rubidium lithium tin oxide Rb2Li2SnO4 in C2/m; LDA (remark: doubtful: it includes the strain energy of another functional's geometry); heat of formation -2.00 eV/atom
rubidium yttrium selenide RbYSe2 in R-3m; MS2 (remark: doubtful: it includes the strain energy of another functional's geometry); heat of formation -1.89 eV/atom
NiAu2In in P4/mmm; GGA-PBEsol; heat of formation -0.09 eV/atom
FrRb2I2Br in Cm; r²SCAN; heat of formation -1.91 eV/atom
HfVB4 in Pmmm, 1 + 1 superlattice; TPSS; heat of formation -0.85 eV/atom
IrRh2Te3S6 in C2/m; GGA-PBEsol; heat of formation -0.32 eV/atom
HfTi2Ru3Al6 intermetallic in Imm2; rev-vdW-DF2 (remark: doubtful: it includes the strain energy of another functional's geometry); heat of formation -0.53 eV/atom
silver cadmium titanium telluride Ag2CdTiTe4 in I-42m; LDA (remark: doubtful: it includes the strain energy of another functional's geometry); heat of formation -0.20 eV/atom
Pd4AuCuSn2 intermetallic in Amm2; r²SCAN+rVV10; heat of formation -0.37 eV/atom
titanium niobium nitride TiNb2N in P4/nmm; r²SCAN; heat of formation -0.86 eV/atom
Sr2Sn4Te5S in C2/m; r²SCAN+rVV10 (remark: doubtful: it includes the strain energy of another functional's geometry); heat of formation -0.87 eV/atom
zirconium tungsten silicide Zr2WSi6 in C222; rVV10 (remark: doubtful: it includes the strain energy of another functional's geometry); heat of formation -0.32 eV/atom